Computed values

Calculations on a shorted SrRuO₃(001)/PbTiO₃(001)/SrRuO₃(001) MFM stack (tetragonal P4mm ferroelectric, RuO₂ electrode termination) (film of 17 cation layers ending in PbO, SrRuO₃ (cubic perovskite) electrodes matched to the film's in-plane lattice, ideal abrupt monodomain model, Ca substituted for every terminal cation at the top interface, polarized toward the bottom interface) with r2SCAN+rVV10 (remark: not checked against measurements; sensitive to spin; a band edge is near the Fermi level in r2SCAN+rVV10, so carriers may spill into the film) yield an electric displacement field at the center of the film of 59.8 μC cm⁻².

With r2SCAN+rVV10, we obtain for a short-circuited ZrN(111)/ZnO(0001)/ZrN(111) capacitor with a wurtzite film and Zr-terminated electrodes (monodomain film 8 cation layers thick, rock-salt-type ZrN strained into registry with it) (remark: not checked against measurements; an interface reacted; sensitive to the k-mesh; a band edge is near the Fermi level in r2SCAN+rVV10, so carriers may spill into the film) an electric displacement field at the center of the film of 84.6 μC cm⁻².

With r2SCAN+rVV10, we obtain for a shorted capacitor of polar (Pca21) Hf0.5Zr0.5O2 (111) between Pt(111) electrodes (6 cation planes thick, ordered alloy, fcc Pt strained to fit the film, abrupt single-domain model, polarization counted from cubic fluorite, with Si in place of all the outermost cations at its top interface, polarized away from the top interface) (remark: not checked against measurements; an electrode reconstructed; rough, as the potential in the film isn't linear; the film became distorted at an interface) an electric displacement field at the center of the film of 13.2 μC cm⁻².